Calculations on Sc on Hf's site in monoclinic HfO2 (space group P21/c) (charge +1, spin 1, about C1 symmetry, nucleus: O with 2 Hf at 2.04 to 2.07 Å and 1 Sc at 2.16 Å, 2.56 Å from the atom with the most spin) with r2SCAN on HSE06 geometries (remark: a lower, rearranged state exists; in a test radical the isotropic part was over 25% off the all-electron value) yield a ¹⁷O isotropic hyperfine coupling constant of -11.1 MHz and an axial component of the ¹⁷O hyperfine tensor, (A∥ − A_iso)/2 of -10.5 MHz.